1. Y2RuIr in Fm-3m, no. 225, species: CH4 N2 O2: r2SCAN energy liberated on incorporation of CH4 2.60 eV per molecule, CH4 mass uptake (step 1) 0.70 %, energy liberated on incorporation of N2 6.55 eV per molecule, N2 mass uptake (step 1) 0.6 %, energy liberated on incorporation of O2 12.05 eV per molecule, O2 mass uptake (step 1) 0.8 %